With HSE06, we obtain for a Ni dopant on a B site in c-BN (charge +1, spin 1, about Cs symmetry, nucleus: B with 4 N at 1.55 to 1.56 Å, 2.63 Å from the atom with the most spin, mean of 3 alike) a quadrupole coupling eQVzz/h of ¹¹B of 0.49 MHz, a field-gradient asymmetry η of 0.13, a net spin on the atom (in its Voronoi cell) of 0.005 electrons, a net s spin on the atom (in its PAW sphere) of 0.002 electrons and a net p spin on the atom (in its PAW sphere) of 0.003 electrons.